Simulation summary

compound	space group	case	functional	remark	result	lab value
tetragonal CoNiSi4	P4/mmm	-2% strain applied along the [001] axis	PBE	-	lattice constant a 3.836 Å; lattice constant c 5.278 Å; density 4.918 g/cm³; mean distance to the nearest neighbour 2.320 Å; shortest distance from Si to its first shell of neighbours 2.317 Å; longest distance from Si to its first shell of neighbours 2.712 Å	-
monoclinic SeTe7V3W	Pm	-1% (001) biaxial strain	r2SCAN+rVV10	-	lattice constant a 6.283 Å; lattice constant b 3.417 Å; lattice constant c 13.36 Å; density 7.579 g/cm³; mean distance to the nearest neighbour 2.652 Å; shortest distance from Te to its first shell of neighbours 2.626 Å	-
trigonal CrN2W	P-3m1	-	PBEsol	doubtful	lattice constant a 2.772 Å; lattice constant c 5.389 Å; density 12.22 g/cm³; mean distance to the nearest neighbour 2.063 Å	-
tetragonal ordered Cu2Cd0.5Zn0.5SnS4	P-42m	+1% (001) biaxial strain	PBEsol	-	lattice constant a 5.506 Å; lattice constant c 10.68 Å; density 4.749 g/cm³; mean distance to the nearest neighbour 2.324 Å; shortest distance from Sn to its first shell of neighbours 2.449 Å; longest distance from Sn to its first shell of neighbours 2.451 Å	-
tetragonal GePbSi14	P-42m	-	PBE	-	lattice constant a 5.578 Å; lattice constant c 11.16 Å; density 3.220 g/cm³; mean distance to the nearest neighbour 2.399 Å; shortest distance from Si to its first shell of neighbours 2.375 Å; longest distance from Si to its first shell of neighbours 2.597 Å	-
trigonal CHfN2Zr2	P3m1	-	PBE	-	lattice constant a 3.267 Å; lattice constant c 7.984 Å; density 9.021 g/cm³; mean distance to the nearest neighbour 2.292 Å; shortest distance from N to its first shell of neighbours 2.282 Å; longest distance from N to its first shell of neighbours 2.340 Å	-
orthorhombic C4MnNd2Ru4	Pbam	-	PBE	-	lattice constant a 9.517 Å; lattice constant b 9.658 Å; lattice constant c 3.024 Å	-
monoclinic C6NbTa5	C2/m	+0.8% strain applied along the [100] axis	r²SCAN	-	lattice constant a 10.57 Å; lattice constant b 3.157 Å; lattice constant c 8.925 Å; density 13.20 g/cm³; mean distance to the nearest neighbour 2.224 Å; shortest distance from C to its first shell of neighbours 2.217 Å	-
orthorhombic Bi2Cr4O9	Pbam	-	PBE+U	-	lattice constant a 7.867 Å; lattice constant b 8.456 Å; lattice constant c 6.234 Å	-
rhombohedral NaNi6O13Ti2	R-3	-	PBE+U	-	lattice constant a 7.691 Å; lattice constant c 13.93 Å	-
tetragonal ordered Zr0.5Ti0.5Se2	I-4m2	+3% (001) biaxial strain	LDA	-	lattice constant a 5.298 Å; lattice constant c 10.10 Å; density 5.330 g/cm³; mean distance to the nearest neighbour 2.548 Å; shortest distance from Zr to its first shell of neighbours 2.607 Å; longest distance from Zr to its first shell of neighbours 2.649 Å	-
monoclinic I2N2Pd3Y	Cc	-	PBE	-	lattice constant a 11.08 Å; lattice constant b 11.55 Å; lattice constant c 5.925 Å; density 6.170 g/cm³; mean distance to the nearest neighbour 2.207 Å; β of the conventional cell 101.6 °	-
rock-salt MgSe	Fm-3m	-	r²SCAN	-	lattice constant a 5.472 Å; density 4.186 g/cm³; mean distance to the nearest neighbour 2.736 Å	a = 5.45 Å (rock-salt, 298 K), density 4.2 g/cm³ (rock salt)
rhombohedral O3V2	R-3m	P = 8 GPa	PBEsol	-	lattice constant a 6.048 Å; lattice constant c 6.996 Å; density 3.370 g/cm³; mean distance to the nearest neighbour 1.747 Å; shortest distance from V to its first shell of neighbours 1.747 Å; longest distance from V to its first shell of neighbours 1.747 Å	O3V2 (corundum, R-3c) at ambient pressure: density 4.87 g/cm³ (given as specific gravity)
monoclinic MoNbW2	P2/m	+2% (001) biaxial strain	r²SCAN	-	lattice constant a 2.819 Å; lattice constant b 4.626 Å; lattice constant c 5.208 Å; density 13.86 g/cm³; mean distance to the nearest neighbour 2.716 Å; shortest distance from Mo to its first shell of neighbours 2.717 Å	-
monoclinic Na2O3Zn2	P2_1/c	-3.6% (100) biaxial strain	r²SCAN	-	lattice constant a 5.832 Å; lattice constant b 5.664 Å; lattice constant c 5.711 Å; density 4.363 g/cm³; mean distance to the nearest neighbour 2.018 Å; shortest distance from Zn to its first shell of neighbours 1.923 Å	-
Cu2SiP2	Pmmm	at 20 GPa	r²SCAN	-	lattice constant a 2.726 Å; lattice constant b 3.938 Å; lattice constant c 5.909 Å; density 5.684 g/cm³; mean distance to the nearest neighbour 2.292 Å; shortest distance from Cu to its first shell of neighbours 2.261 Å	-
orthorhombic CaMnO6SrTi	Pmmm	+1.5% (001) biaxial strain	PBEsol	-	lattice constant a 3.882 Å; lattice constant b 5.441 Å; lattice constant c 5.322 Å; density 4.823 g/cm³; mean distance to the nearest neighbour 2.049 Å; shortest distance from Ti to its first shell of neighbours 1.936 Å	-
monoclinic ordered W0.8Mo0.2N	Cm	P = 8 GPa	r²SCAN	-	lattice constant a 12.50 Å; lattice constant b 2.838 Å; lattice constant c 5.703 Å; density 14.91 g/cm³; mean distance to the nearest neighbour 2.158 Å; shortest distance from W to its first shell of neighbours 2.133 Å	-
orthorhombic NiPtSi2	Pmn2_1	+1.5% strain applied along the [010] axis	PBE	-	lattice constant a 3.492 Å; lattice constant b 5.485 Å; lattice constant c 5.823 Å; density 9.230 g/cm³; mean distance to the nearest neighbour 2.368 Å; shortest distance from Ni to its first shell of neighbours 2.367 Å	-
monoclinic LuNi4Si4Y	C2/m	-1.5% (001) biaxial strain	PBEsol	-	lattice constant a 10.03 Å; lattice constant b 3.847 Å; lattice constant c 7.870 Å; density 7.212 g/cm³; mean distance to the nearest neighbour 2.395 Å; shortest distance from Si to its first shell of neighbours 2.244 Å	-
monoclinic ordered Ge0.5Si2.5N4	Pm	-3% (001) biaxial strain	PBEsol	-	lattice constant a 7.448 Å; lattice constant b 2.851 Å; lattice constant c 7.780 Å; density 3.722 g/cm³; mean distance to the nearest neighbour 1.722 Å; shortest distance from Si to its first shell of neighbours 1.705 Å	-
monoclinic ordered In0.4Ga0.6P0.4As0.6	Cm	+1% (010) biaxial strain	PBEsol	-	lattice constant a 13.57 Å; lattice constant b 4.033 Å; lattice constant c 10.05 Å; density 5.026 g/cm³; mean distance to the nearest neighbour 2.447 Å; shortest distance from In to its first shell of neighbours 2.541 Å	-
monoclinic Hf3N7Zr4	C2/m	+2% (001) biaxial strain	r²SCAN	-	lattice constant a 14.33 Å; lattice constant b 3.281 Å; lattice constant c 7.824 Å; density 9.766 g/cm³; mean distance to the nearest neighbour 2.265 Å; shortest distance from Hf to its first shell of neighbours 2.233 Å	-